DFT results

| compound | space group | method | cell volume per atom [Å^3/atom] |
|---|---|---|---|
| rhombohedral Zr₂YSrN₄ | R3̄m, rhombohedral | DFT-r2SCAN | 13.8 |
| rhombohedral YLuGeAs | R3m, rhombohedral | r²SCAN+rVV10 | 23.7 |
| tetragonal Ir₄ThBaGe₄ | P4/mmm, tetragonal | DFT-r2SCAN | 19.6 |
| trigonal Ga₂Mn₆Ba₃KAs₈ | P3̄m1, trigonal | DFT-r2SCAN | 24.6 |